DFT results

With LC-ωPBE-D3(BJ)/SMD//B3LYP-D4, we obtain for NH4⁺-assisted Si–O cleavage by aqueous HF2⁻ in the Si(OH)2F-OSiH3 model of SiO2 (1 M pre-complexed etchant, +3 explicit H2O, associative route) (remark: this method missed its lab check; the change with temperature is unreliable) a log10 of the Eyring rate per bond in s⁻¹ (80 °C, 1 mol/L of preassociated etchant) of 4.2.
With ωB97M-V/C-PCM//B3LYP-D4, we obtain for the aqueous cleavage of the Ge-Ge bond of GeH2(GeH3)-GeH3 (a cluster model of germanium) by HO2⁻ (keeping its O-O bond) (explicit solvation by 3 extra waters, 1 molar etchant, direct channel, not via an adduct) (remark: this method missed its lab check; the change with temperature is unreliable; ωB97M-V's barriers for Ge and SiGe are far above those from measured etch rates) a log10 of the Eyring rate per bond in s⁻¹ (80 °C, 1 mol/L of etchant) of -3.2.
Calculations on the Si–N bond-breaking reaction between HF and Si(OH)3-NHSi(OH)3 (silicon nitride in the cluster approximation) under aqueous conditions (1 M etchant, 3 more waters treated explicitly, associative channel) with PBE0-D3(BJ)/SMD//B3LYP-D4 (remark: this method missed its lab check; the change with temperature is unreliable; ωB97M-V's Si-N barriers are far below those from measured etch rates) yield a log10 of the Eyring rate per bond in s⁻¹ (80 °C, 1 mol/L of etchant) of 4.5.
Calculations on the aqueous cleavage of the Zr-O bond of Zr(OH)3-OZr(OH)3 (a cluster model of ZrO2) by F⁻ (3 further explicit waters, etchant at 1 mol/L, a path on which the metal first binds the new group) with ωB97M-V/C-PCM//B3LYP-D4 (remark: this method missed its lab check; the change with temperature is unreliable; the metal has fewer neighbors than in many solids, so may react far more easily than its film; the metal may hold too few waters; ωB97M-V's barriers on metals are below measured ones; forms with a further bridge, which can be much lower, were left out) yield a log10 of the Eyring rate per bond in s⁻¹ (80 °C, 1 mol/L of etchant) of 3.5.
Calculations on the aqueous oxidation of the Si-Si bond of Si(BH3⁻)(SiH3)(OH)-SiH3 (a cluster model of silicon with boron) by HO2⁻ (3 additional explicit water molecules, 1 M etchant, stepwise oxidation) with LC-ωPBE-D3(BJ)/SMD//B3LYP-D4 (remark: this method missed its lab check; the change with temperature is unreliable; continuum solvation is poor at so high a charge) yield a log10 of the Eyring rate per bond in s⁻¹ (80 °C, 1 mol/L of etchant) of -1.1.
Calculations on Si–Si bond scission by HF2⁻ in water for the silicon model cluster Si(SiH3)2(OH)–SiH3 (1 M etchant, 4 more waters treated explicitly, associative channel) with r²SCAN-D4/SMD//B3LYP-D4 (remark: this method missed its lab check; the change with temperature is unreliable) yield a log10 of the Eyring rate per bond in s⁻¹ (80 °C, 1 mol/L of etchant) of 0.6.
Calculations on the aqueous cleavage of the Si-N bond of Si(OH)3-NHSiF3 (a cluster model of silicon nitride) by HF with H3O⁺ (3 further explicit waters, etchant at 1 mol/L, its parts already together, associative path) with LC-ωPBE-D3(BJ)/SMD//B3LYP-D4 (remark: this method missed its lab check; the change with temperature is unreliable; ωB97M-V's Si-N barriers are far below those from measured etch rates) yield a log10 of the Eyring rate per bond in s⁻¹ (80 °C, 1 mol/L of preassociated etchant) of 2.6.
With LC-ωPBE-D3(BJ)/SMD//B3LYP-D4, we obtain for the aqueous cleavage of the B-O bond of B(OH)2-OH by H2O2 (keeping its O-O bond) (3 further explicit waters, etchant at 1 mol/L, associative path) (remark: this method missed its lab check; the change with temperature is unreliable) a log10 of the Eyring rate per bond in s⁻¹ (80 °C, 1 mol/L of etchant) of 2.3.
Calculations on the aqueous cleavage of the Ge-Si bond of GeH2(SiH3)-SiH3 (a cluster model of SiGe) by F⁻ with NH4⁺ (3 further explicit waters, etchant at 1 mol/L, its parts already together, direct path with no adduct) with LC-ωPBE-D3(BJ)/SMD//B3LYP-D4 (remark: this method missed its lab check; the change with temperature is unreliable; ωB97M-V's barriers for Ge and SiGe are far above those from measured etch rates) yield a log10 of the Eyring rate per bond in s⁻¹ (80 °C, 1 mol/L of preassociated etchant) of -15.8.
With LC-ωPBE-D3(BJ)/SMD//B3LYP-D4, we obtain for the aqueous cleavage of the Si-Si bond of SiF3-SiH3 (a cluster model of silicon) by F⁻ (3 further explicit waters, etchant at 1 mol/L, associative path) (remark: this method missed its lab check; the change with temperature is unreliable) a log10 of the Eyring rate per bond in s⁻¹ (80 °C, 1 mol/L of etchant) of -0.8.
With PBE0-D3(BJ)/SMD//B3LYP-D4, we obtain for the aqueous cleavage of the Si-B bond of Si(OH)3-BH3⁻ (a cluster model of boron-doped silicon) by water (3 further explicit waters, in pure water, direct path with no adduct) (remark: this method missed its lab check; the change with temperature is unreliable) a log10 of the Eyring rate per bond in s⁻¹ (80 °C, in pure water) of -7.0 and a log10 of the Eyring rate per bond in s⁻¹ (160 °C, in pure water) of -5.0.
With LC-ωPBE-D3(BJ)/SMD//B3LYP-D4, we obtain for the aqueous cleavage of the Si-H bond of Si(OH)-H on an edge of a ten-atom cage cut from silicon and capped with H, as on a (100) face (a cluster model of silicon) by HF2⁻ (3 further explicit waters, etchant at 1 mol/L, associative path) (remark: this method missed its lab check; the change with temperature is unreliable) a log10 of the Eyring rate per bond in s⁻¹ (80 °C, 1 mol/L of etchant) of -0.4.
Calculations on Si–Cl bond cleavage by F⁻ in Si(SiH3)3–Cl (a cluster model of halogen-etched silicon) in aqueous solution (1 M etchant, 3 more waters treated explicitly, associative channel) with DLPNO-CCSD(T)/CBS//B3LYP-D4 plus ωB97M-V/SMD solvation (remark: this method missed its lab check; the change with temperature is unreliable; rough, as its top isn't a saddle) yield a log10 of the Eyring rate per bond in s⁻¹ (80 °C, 1 mol/L of etchant) of 5.8.
With LC-ωPBE-D3(BJ)/SMD//B3LYP-D4, we obtain for the wet chemical oxidation of the Si-Si bond in silicon (cluster model Si(SiH3)2(OH)-SiH3) by aqueous HO2⁻ (1 further explicit water, etchant at 1 mol/L, multistep oxidation) (remark: this method missed its lab check; the change with temperature is unreliable; with so few waters the separated reactants lie too high, so the etchant seems too reactive) a log10 of the Eyring rate per bond in s⁻¹ (80 °C, 1 mol/L of etchant) of 8.2.
With LC-ωPBE-D3(BJ)/SMD//B3LYP-D4, we obtain for Si-O bond breaking by aqueous NH4⁺ HF2⁻ etchant in the Si(OSiH3)2(CH3)-OSiH3 cluster model of low-k carbon-doped oxide (1 M pre-complexed etchant, +3 explicit H2O, associative route) (remark: this method missed its lab check; the change with temperature is unreliable) a log10 of the Eyring rate per bond in s⁻¹ (80 °C, 1 mol/L of preassociated etchant) of 1.1.
With LC-ωPBE-D3(BJ)/SMD//B3LYP-D4, we obtain for the aqueous cleavage of the Si-N bond of Si(NHSiH3)2(NH2)-NH2 (a cluster model of silicon nitride) by water (helped by H2PO4⁻) (3 further explicit waters, etchant at 1 mol/L, associative path) (remark: this method missed its lab check; the change with temperature is unreliable; ωB97M-V's Si-N barriers are far below those from measured etch rates) a log10 of the Eyring rate per bond in s⁻¹ (80 °C, 1 mol/L of etchant) of 4.4 and a log10 of the Eyring rate per bond in s⁻¹ (160 °C, 1 mol/L of etchant) of 5.9.
With ωB97M-V/C-PCM//B3LYP-D4, we obtain for the reaction of Si(NH2)(OH)2-N(SiH3)2 (SiN cluster model) with liquid water to break the Si-N bond (3 additional explicit water molecules, pure water, associative mechanism) (remark: this method missed its lab check; the change with temperature is unreliable; ωB97M-V's Si-N barriers are far below those from measured etch rates) a log10 of the Eyring rate per bond in s⁻¹ (80 °C, in pure water) of 0.2 and a log10 of the Eyring rate per bond in s⁻¹ (160 °C, in pure water) of 0.8.
With ωB97M-V/C-PCM//B3LYP-D4, we obtain for the reaction of F⁻(aq) with the low-k SiOCH model cluster Si(OH)2F-CH3 that breaks the Si–C bond (1 M etchant, 3 more waters treated explicitly, associative channel) (remark: this method missed its lab check; the change with temperature is unreliable) a log10 of the Eyring rate per bond in s⁻¹ (80 °C, 1 mol/L of etchant) of -13.0.
With r²SCAN-D4/SMD//B3LYP-D4, we obtain for the aqueous cleavage of the Si-O bond of Si(NHSiH3)2(OH)-OSiH3 (a cluster model of silicon oxynitride) by F⁻ (3 further explicit waters, etchant at 1 mol/L, associative path) (remark: this method missed its lab check; the change with temperature is unreliable) a log10 of the Eyring rate per bond in s⁻¹ (80 °C, 1 mol/L of etchant) of 2.6.
Calculations on aqueous-phase Si–Br bond breaking induced by the OH⁻ ion in SiH2(SiH3)–Br (model cluster for halogen-etched silicon) (explicit solvation by 3 extra waters, 1 molar etchant, direct channel, not via an adduct) with ωB97M-V/C-PCM//B3LYP-D4 (remark: this method missed its lab check; the change with temperature is unreliable; rough, as its top isn't a saddle) yield a log10 of the Eyring rate per bond in s⁻¹ (80 °C, 1 mol/L of etchant) of 6.2.
With LC-ωPBE-D3(BJ)/SMD//B3LYP-D4, we obtain for F⁻ attack on an Y(OH)2(H2O)-OY(OH)2(H2O) cluster representing Y2O3 with Y–O bond rupture in aqueous medium (explicit solvation by 3 further H2O, 1 mol dm⁻³ etchant, mechanism in which the metal first coordinates the new ligand) (remark: this method missed its lab check; the change with temperature is unreliable; the metal has fewer neighbors than in many solids, so may react far more easily than its film; the metal may hold too few waters; ωB97M-V's barriers on metals are below measured ones; forms with a further bridge, which can be much lower, were left out) a log10 of the Eyring rate per bond in s⁻¹ (80 °C, 1 mol/L of etchant) of 2.5.
Calculations on the aqueous cleavage of the Si-O bond of Si(OSi(OH)3)(OH)2-OSi(OH)3 (a cluster model of SiO2) by F⁻ (1 M etchant, 3 more waters treated explicitly, associative channel) with ωB97M-V/C-PCM//B3LYP-D4 (remark: this method missed its lab check; the change with temperature is unreliable) yield a log10 of the Eyring rate per bond in s⁻¹ (80 °C, 1 mol/L of etchant) of 5.1.
Calculations on the aqueous cleavage of the Si-N bond of Si(NH2)2-NH in the ring Si(NH2)2NH(SiH2NH)2 (a cluster model of silicon nitride) by water (3 additional explicit water molecules, pure water, associative mechanism) with PBE0-D3(BJ)/SMD//B3LYP-D4 (remark: this method missed its lab check; the change with temperature is unreliable; ωB97M-V's Si-N barriers are far below those from measured etch rates) yield a log10 of the Eyring rate per bond in s⁻¹ (80 °C, in pure water) of 0.6 and a log10 of the Eyring rate per bond in s⁻¹ (160 °C, in pure water) of 1.3.
Calculations on aqueous-phase scission of the silicon–oxygen bond in SiF3-OSiF3 (a molecular model for SiO2) by the OH⁻ ion (1 M etchant, 3 more waters treated explicitly, associative channel) with ωB97M-V/C-PCM//B3LYP-D4 (remark: this method missed its lab check; the change with temperature is unreliable) yield a log10 of the Eyring rate per bond in s⁻¹ (80 °C, 1 mol/L of etchant) of 4.2.
Calculations on F⁻ attack on a SiF3-OSiF3 cluster representing SiO2 with Si–O bond rupture in aqueous medium (1 M etchant, 3 more waters treated explicitly, associative channel) with LC-ωPBE-D3(BJ)/SMD//B3LYP-D4 (remark: this method missed its lab check; the change with temperature is unreliable) yield a log10 of the Eyring rate per bond in s⁻¹ (80 °C, 1 mol/L of etchant) of 6.3.
Calculations on the aqueous Ge–O cleavage reaction between NH2OH (reacting at its O site) and Ge(OH)3-OGe(OH)3 (a molecular model of GeO2) (1 M etchant, 3 more waters treated explicitly, associative channel) with ωB97M-V/C-PCM//B3LYP-D4 (remark: this method missed its lab check; the change with temperature is unreliable) yield a log10 of the Eyring rate per bond in s⁻¹ (80 °C, 1 mol/L of etchant) of 2.8.
With LC-ωPBE-D3(BJ)/SMD//B3LYP-D4, we obtain for the aqueous cleavage of the Ge-Si bond of GeH-Si at a corner of a ten-atom cage cut from silicon and capped with H, as on a (111) face, with Si elsewhere (a cluster model of SiGe) by water (neat H₂O, direct path not via an adduct, 3 added explicit H₂O) (remark: this method missed its lab check; the change with temperature is unreliable; ωB97M-V's barriers for Ge and SiGe are far above those from measured etch rates) a log10 of the Eyring rate per bond in s⁻¹ (80 °C, in pure water) of -19.8 and a log10 of the Eyring rate per bond in s⁻¹ (160 °C, in pure water) of -15.2.
With PBE0-D3(BJ)/SMD//B3LYP-D4, we obtain for the Si–N bond-breaking reaction between H3PO4 and Si(OH)3-NH2 (silicon nitride in the cluster approximation) under aqueous conditions (1 M etchant, 2 more waters treated explicitly, associative channel) (remark: this method missed its lab check; the change with temperature is unreliable; ωB97M-V's Si-N barriers are far below those from measured etch rates) a log10 of the Eyring rate per bond in s⁻¹ (80 °C, 1 mol/L of etchant) of 8.9 and a log10 of the Eyring rate per bond in s⁻¹ (160 °C, 1 mol/L of etchant) of 9.7.
With r²SCAN-D4/SMD//B3LYP-D4, we obtain for the aqueous oxidation of the Si-Ge bond of SiF3-GeH3 (a cluster model of SiGe) by peracetic acid (3 further explicit waters, etchant at 1 mol/L, multistep oxidation) (remark: this method missed its lab check; the change with temperature is unreliable; ωB97M-V's barriers for Ge and SiGe are far above those from measured etch rates) a log10 of the Eyring rate per bond in s⁻¹ (80 °C, 1 mol/L of etchant) of 7.4.
With ωB97M-V/C-PCM//B3LYP-D4, we obtain for Ga-O bond breaking by NH3(aq) in Ga2O3 modeled as a Ga(OH)2(H2O)-OGa(OH)2(H2O) cluster (explicit solvation by 3 further H2O, 1 mol dm⁻³ etchant, mechanism in which the metal first coordinates the new ligand) (remark: this method missed its lab check; the change with temperature is unreliable; the metal has fewer neighbors than in many solids, so may react far more easily than its film; the metal may hold too few waters; ωB97M-V's barriers on metals are below measured ones; forms with a further bridge, which can be much lower, were left out) a log10 of the Eyring rate per bond in s⁻¹ (80 °C, 1 mol/L of etchant) of 6.7.
Calculations on the aqueous cleavage of the Si-Si bond of Si(OH)3-SiH3 (a cluster model of silicon) by HF with HCl (3 further explicit waters, etchant at 1 mol/L, its parts already together, associative path) with PBE0-D3(BJ)/SMD//B3LYP-D4 (remark: this method missed its lab check; the change with temperature is unreliable) yield a log10 of the Eyring rate per bond in s⁻¹ (80 °C, 1 mol/L of preassociated etchant) of -2.8.
Calculations on the aqueous cleavage of the Si-Sn bond of Si(OH)3-SnH3 (a cluster model of SiGeSn) by OH⁻ (3 further explicit waters, etchant at 1 mol/L, associative path) with PBE0-D3(BJ)/SMD//B3LYP-D4 (remark: this method missed its lab check; the change with temperature is unreliable) yield a log10 of the Eyring rate per bond in s⁻¹ (80 °C, 1 mol/L of etchant) of 4.3.